Simulation summary

r²SCAN+rVV10//rev-vdW-DF2 gives RhF₄* dissociation to RhF₃* + F* on Si-terminated RhSi(011), a MnP-type structure indexed with b < a < c (remark: this method puts whole depositions too far uphill) a reaction energy at infinite separation of the adsorbed species of -1.02 eV. PBEsol ΔSCF on r²SCAN+rVV10 geometries gives a Si atom (in C8H21N2Si; bonded to H and 2 N, and to Si of the surface) of reacted SiH2(NHtBu)2 (split into C8H21N2Si (on Si and Ti) and H (on Si)) on bare, unpassivated (001) surface of the C54 polymorph of TiSi₂ (coverage 0.64 per nm²) (remark: its lab check passed, but had no case like this; the thin slab distorts; the surface is metastable, as it has a lower form; other products may be lower) a Si 2p3/2 BE (vs. EF, one-point calibration to experiment) of 101.16 eV and a Si 2p3/2 binding energy shift relative to the substrate peak of 2.00 eV. one-shot HSE06 on r²SCAN+rVV10 orbitals and geometries predicts that a freestanding (001)-oriented tetragonal HfO₂ (P42/nmc) thin film with a thickness of 6 cation layers (indexed on a 3.6 × 3.6 × 5.2 Å cell, with 1 H2O taken up on each face per 25 Å² cell) (remark: not checked against measurements; the film left that phase as it relaxed, and what it became depends on the search) has a slab energy in excess of the bulk crystal and free H₂O at 0 K, divided by the total area of both surfaces of 0.104 J m⁻² and an E − E_ref (ref.: bulk monoclinic P21/c with isolated H₂O at 0 K) of 182.9 meV per cation. LAK + Boltzmann transport gives L12 Al3Li(111) under a thin melt-quenched SiO2 layer (layer of 38 atoms per nm², mean of 2 samples, 111 Å² surface cell) (remark: the same calculation in r2SCAN missed its lab check on pure metals; a learned potential made the layer) a 1 - p (0 for a specular surface) of 0.907 and a one surface's contribution to (ρ − ρ0)d in a thick film of 13.38 μΩ cm nm.